Computed values

gas-phase dissociative ionization e⁻ + Ge(CH2Ph)Cl3 → Ge(CH2Ph)Cl2⁺ + Cl + 2 e⁻ | PBE0-D3(BJ)//ωB97X-D3(BJ) (remark: not checked against measurements) | thermochemical reaction threshold ΔE(0 K): 11.20 eV
the gas-phase dissociative ionization e⁻ + CHBr → CH⁺ + Br + 2 e⁻ | B2GP-PLYP-D3(BJ)//ωB97X-D3(BJ) (remark: this method's mean absolute error is over its lab check's limit; a ground state's spin is unsure) | thermochemical reaction threshold ΔE(0 K): 14.02 eV
gas-phase dissociative ionization e⁻ + TaO(OMe)2 → Ta(OMe)2 + O⁺ + 2 e⁻ | CCSD(T)//ωB97X-D3(BJ) (remark: not checked against measurements; a ground state's spin is unsure) | thermochemical reaction threshold ΔE(0 K): 21.19 eV
IrCl(CO)⁻ + CO channel of dissociative attachment to IrCl(CO)2 in the gas phase | r2SCAN-D4//ωB97X-D3(BJ) (remark: not checked against measurements) | thermochemical reaction threshold ΔE(0 K): -0.34 eV
the gas-phase dissociative electron attachment e⁻ + MoCl2(PMe3)2 → MoCl(PMe3)2⁻ + Cl | r2SCAN-D4//ωB97X-D3(BJ) (remark: not checked against measurements; a ground state's spin is unsure) | thermochemical reaction threshold ΔE(0 K): 4.01 eV
gas-phase dissociative ionization e⁻ + HfCl3(OMe) → HfCl2(OMe)⁺ + Cl + 2 e⁻ | r2SCAN-D4//ωB97X-D3(BJ) (remark: not checked against measurements) | thermochemical reaction threshold ΔE(0 K): 12.42 eV
the gas-phase dissociative electron attachment e⁻ + BH2Ph → BHPh⁻ + H | B2GP-PLYP-D3(BJ)//ωB97X-D3(BJ) (remark: not checked against measurements) | thermochemical reaction threshold ΔE(0 K): 3.95 eV
the gas-phase dissociative ionization e⁻ + Hf(NMe2)2 → Hf(NMe2)⁺ + NMe2 + 2 e⁻ | B2GP-PLYP-D3(BJ)//ωB97X-D3(BJ) (remark: not checked against measurements) | thermochemical reaction threshold ΔE(0 K): 9.82 eV
SiH3⁻ + Co DEA channel of gaseous Co(SiH3) | r2SCAN-D4//ωB97X-D3(BJ) (remark: not checked against measurements) | thermochemical reaction threshold ΔE(0 K): 1.13 eV
gas-phase dissociative electron attachment e⁻ + Ru(acac)2(CO)2 → Ru(acac)(CO)2⁻ + acac, acac: acetylacetonato | PBE0-D3(BJ)//ωB97X-D3(BJ) (remark: not checked against measurements) | thermochemical reaction threshold ΔE(0 K): 1.21 eV
the gas-phase dissociative ionization e⁻ + MgF(NH2) → Mg(NH2)⁺ + F + 2 e⁻ | ωB97M-V//ωB97X-D3(BJ) (remark: not checked against measurements) | thermochemical reaction threshold ΔE(0 K): 13.11 eV
gas-phase dissociative ionization e⁻ + TiF2(NMe2)2 → TiF2(NMe2)⁺ + NMe2 + 2 e⁻ | r2SCAN-D4//ωB97X-D3(BJ) (remark: not checked against measurements) | thermochemical reaction threshold ΔE(0 K): 10.45 eV
electron-induced ion-pair dissociation of gaseous PtBr(CO)2 into CO⁺ and PtBr(CO)⁻ | PBE0-D3(BJ)//ωB97X-D3(BJ) (remark: not checked against measurements) | thermochemical reaction threshold ΔE(0 K): 11.67 eV
the gas-phase ion-pair formation e⁻ + Hf(EtCp)(NMe2)3 → Hf(NMe2)3⁺ + EtCp⁻ + e⁻ | B2GP-PLYP-D3(BJ)//ωB97X-D3(BJ) (remark: not checked against measurements) | thermochemical reaction threshold ΔE(0 K): 7.95 eV
gas-phase dissociative electron attachment e⁻ + SeMe(vinyl) → Se(vinyl) + CH3⁻ | B2GP-PLYP-D3(BJ)//ωB97X-D3(BJ) (remark: not checked against measurements) | thermochemical reaction threshold ΔE(0 K): 2.60 eV
the gas-phase ion-pair formation e⁻ + RuBr2(CO)3 → RuBr(CO)3⁺ + Br⁻ + e⁻ | B2GP-PLYP-D3(BJ)//ωB97X-D3(BJ) (remark: not checked against measurements) | thermochemical reaction threshold ΔE(0 K): 7.33 eV
the gas-phase dissociative electron attachment e⁻ + PtCl3 → PtCl2⁻ + Cl | ωB97M-V//ωB97X-D3(BJ) (remark: not checked against measurements) | thermochemical reaction threshold ΔE(0 K): -1.79 eV
gas-phase dissociative ionization e⁻ + Si(NMe2)3(OEt) → Si(NMe2)2(OEt)⁺ + NMe2 + 2 e⁻ | ωB97M-V//ωB97X-D3(BJ) (remark: not checked against measurements) | thermochemical reaction threshold ΔE(0 K): 9.48 eV
reaction SnClI3(g) + e⁻ → SnI3⁻(g) + Cl(g) | ωB97M-V//ωB97X-D3(BJ) (remark: not checked against measurements) | thermochemical reaction threshold ΔE(0 K): -0.50 eV
the gas-phase dissociative ionization e⁻ + SiH4 → SiH3⁺ + H + 2 e⁻ | B2GP-PLYP-D3(BJ)//ωB97X-D3(BJ) (remark: not checked against measurements) | thermochemical reaction threshold ΔE(0 K): 11.83 eV
the gas-phase dissociative electron attachment e⁻ + iPrOH → OiPr + H⁻, parent molecule: isopropanol | r2SCAN-D4//ωB97X-D3(BJ) (remark: not checked against measurements) | thermochemical reaction threshold ΔE(0 K): 3.54 eV
gas-phase dissociative ionization e⁻ + ZnCl(NEtMe) → ZnCl⁺ + NEtMe + 2 e⁻ | CCSD(T)//ωB97X-D3(BJ) (remark: not checked against measurements) | thermochemical reaction threshold ΔE(0 K): 12.03 eV
gas-phase dissociative electron attachment e⁻ + Sb(SiMe3)2 → Sb(SiMe3) + SiMe3⁻ | B2GP-PLYP-D3(BJ)//ωB97X-D3(BJ) (remark: not checked against measurements) | thermochemical reaction threshold ΔE(0 K): 1.77 eV
H⁺ fragment ion production via e⁻ + GeH2Br2 → GeHBr2 + H⁺ + 2e⁻ in the gas phase | ωB97M-V//ωB97X-D3(BJ) (remark: not checked against measurements) | thermochemical reaction threshold ΔE(0 K): 16.75 eV